Computed values

MgHf3B8 (space group P6/mmm), (30-31) surface by r2SCAN → specific surface energy 3.07 J/m²
Hg2CdZnS4 (space group I-42m), (001) surface by r2SCAN → specific surface energy 0.25 J/m²
Gd7Cu16AuO32 (space group No. 1) by r2SCAN+U → ΔHf -1.69 eV per atom
Cs2GeCl4 (space group No. 12) by HSE06 → calculated bandgap energy 4.58 eV